DFT results

| Compound | System | Functional | Remark | Principal value of A(⁶⁹Ga) closest to zero [MHz] | ⁶⁹Ga principal hyperfine coupling constant (second largest in magnitude) [MHz] | ⁶⁹Ga A-tensor eigenvalue of largest magnitude [MHz] |
|---|---|---|---|---|---|---|
| gallium mononitride | (Sc_Ga + v_N) complex, charge +2, spin 1/2, about Cs symmetry, nucleus: Ga with 4 N at 1.92 to 2.00 Å, 6.04 Å from the atom with the most spin, mean of 2 alike | HSE06 | rough, as it's sensitive to the k-mesh; the isotropic part lacks core polarization | 11.7 | 11.8 | 16.0 |